Calculated properties

Nb3Sb (Pm-3n) | r²SCAN (remark: doubtful) | near-Fermi-level density of states (DOS, window half-width ≈ 0.2 eV) 0.428 states/eV per atom
Au3In (Pmmn), +0.8% uniaxial strain along [100] | GGA-PBEsol | near-Fermi-level density of states (DOS, window half-width ≈ 0.2 eV) 0.315 states/eV per atom | ΔE vs. the undeformed cell 0.204 meV atom⁻¹ | uniaxial stress (tension positive) 0.423 GPa
Ti3VO6 (No. 65) | r²SCAN | maximum atom-resolved spin moment 2.560 μ_B
GeTiO3 (No. 221) | GGA-PBEsol | lowest optical-branch frequency at the BZ center (negative for an imaginary mode) -238.6 cm^-1 | relative permittivity εr (electronic contribution, averaged over directions) 9.736 | n∞ (orientational average) 3.120 | birefringence (ne − no) 0.000
SnGe7 (No. 156) | PET-OMAD-S (machine-learned potential) | E_f 0.0 eV per atom
B3 silver bromide, under biaxial strain of +1.5% in the (001) plane | GFN1-xTB (tight binding) | me* 0.67 m_0 [experiment: unstrained AgBr (Fm-3m): electron mass 0.2875 m_e (polaron mass, extrapolated to 0 K, cyclotron resonance)]
antifluorite Mg2Ge (Fm-3m), at 1.5 GPa | r²SCAN | atomic volume 21 Å³/atom
tetragonal potassium hexafluoroantimonate (No. 132), under an applied pressure of 10 GPa | WC | atomic volume 14 Å³/atom
PtPd2NiSi4 (No. 6) | GGA-PBE | shortest Ni–neighbor distance in the first coordination shell 2.360 angstrom | d_max from Ni to its first coordination shell 2.499 angstrom
HfZrSn2Se8, free-standing 2D crystal, uniaxially strained in-plane by +2.4%, normal to a shortest lattice vector | GGA-PBEsol (remark: doubtful) | WF 5.8 eV
MnWF6 (No. 148), under biaxial strain of +1.6% in the (0001) plane | PW91 | near-Fermi-level density of states (DOS, window half-width ≈ 0.2 eV) 0.827 states/eV per atom | electron spin polarization in an energy window around EF -100 % | maximum atom-resolved spin moment 4.564 μ_B
GeSi2N4 (No. 6), +1.5% axial strain in the [100] direction | GFN1-xTB (tight binding) | calculated band gap Eg 3.9 eV